DFT results

r2SCAN predicts that a Ga atom (bonded to 5 O; to 4 O without the defect; 3.34 Å from the defect) at an O vacancy holding one H (charge +1; as H on metal; the missing O was bonded to 1 In, 1 Ga and 2 Zn; nearest metals Ga at 1.9 Å, In at 2.3 Å, Zn at 2.6 Å, Zn at 3.1 Å and In at 3.6 Å) in amorphous InGaZnO4 (remark: not checked against measurements; a learned potential made the glass; includes a lasting rearrangement of the glass; without the cell's charged background, about 0.2 eV higher per unit of positive charge; with the core hole its sign may differ) has a Ga 1s binding energy shift without final-state effects, relative to the Ga average in the defect-free film of -0.18 eV and an initial-state Ga 1s core-level binding energy shift relative to the same atom in the defect-free structure of 0.05 eV.